First-principles data

Formula & Symmetry & Theory & Mean atomic volume [Å³/atom] \\
\hline
Rh4Zn3As & I4/mmm & r²SCAN+SOC & 13.4 \\